DFT results

* m-hafnium(IV) oxide, Ir_Hf, chemical potentials referenced to the elemental phases: r2SCAN with HSE06 band edges (remark: not checked against measurements) formation energy ΔEf with the Fermi level at the center of the bandgap 10.29 eV, favored charge state for the Fermi level at the gap center -1 e
* rhombohedral barium metatitanate [R3m, No. 160], Hf_Ti, chemical potentials referenced to the elemental phases: HSE (remark: a hybrid suits this metal reservoir poorly; not checked against measurements) formation energy ΔEf with the Fermi level at the center of the bandgap -1.01 eV, favored charge state for the Fermi level at the gap center 0.00 e, formation energy in the 0 charge state with the Fermi level at the valence band maximum -1.01 eV
* h-boron nitride [P63/mmc, No. 194], Ga_B, chemical potentials referenced to the elemental phases: r2SCAN+rVV10 with HSE06 band edges (remark: not converged with the cell's size; not checked against measurements) formation energy ΔEf with the Fermi level at the center of the bandgap 4.44 eV, favored charge state for the Fermi level at the gap center 0.00 e
* α-tellurium(IV) oxide, Sn_Te, chemical potentials referenced to the elemental phases: rev-vdW-DF2 with HSE06 band edges (remark: not checked against measurements) formation energy ΔEf with the Fermi level at the center of the bandgap -0.50 eV, favored charge state for the Fermi level at the gap center 0.00 e